Computed values

We ran DFT (r2SCAN) on Ca2HgSn (space group Fm-3m) and found that its volume is 27.9 Å³/atom.
When a neutral vacant O site (5-fold site) in orthorhombic SnCd$_2$O$_4$ (28-atom cell) is calculated with DFT (PBEsol), the calculated gap between filled and empty levels is 0.000 eV.
When the (001) surface of CaPdIn2 (space group Cmcm) (15.5 Å film) is calculated with DFT (PBEsol), the work function is 4.09 eV.
When Au$_2$BrI (space group No. 67) is calculated with HSE06+D3(BJ), the calculated widest gap near the Fermi level is 2.532 eV and the calculated gap between filled and empty levels is 2.532 eV.
We ran AM05 on Cl substituting for Se (site 3 of 3) in Cd2Hg3Se3Te2 (space group Cm) (1 in 9) (remark: doubtful: it includes the strain energy of another functional's geometry) and found that its substitution energy is -0.21 eV.
We ran DFT (LDA) on Pd$_5$Rh (101) (space group No. 123) (10.6 Å film) (remark: doubtful) and found that its density of states within about 0.2 eV of the Fermi level is 2.182 states/eV per atom.
When a (010) slab of IrAsTe (about 12 Å thick, with Se for the outermost Te) is calculated with DFT (PBEsol), the electron affinity is 4.64 eV.
When Sn$_4$CuTi (101) (space group No. 124) (6.3 Å film) is calculated with MACE-MPA-0 (machine-learned potential), the surface energy is 0.59 J/m2.
When a two-dimensional structure of TiSSe is calculated with DFT (PBEsol), the lattice constant a is 3.415 Å and the height between the outermost atoms is 2.963 Å.
When Ru-site Pd in Ir$_3$RuCa$_2$Si$_4$ (space group No. 115) (1 in 4) is calculated with DFT (r2SCAN), the lattice constant a is 4.134 Å, the lattice constant c is 9.816 Å, the mean distance from the doped site to its 4 nearest neighbours is 2.483 Å and the change in volume per atom is 0.080 %.
When Ba$_4$SiCl$_4$ (001) (space group No. 12) (9.7 Å film) is calculated with hybrid DFT (HSE06), the surface energy is 0.11 J/m2.
When neutral interstitial Ar in SnCd$_3$K$_2$P$_4$ (space group No. 1) (30-atom cell, from the pure elements) is calculated with DFT (r2SCAN), the formation energy is 2.45 eV.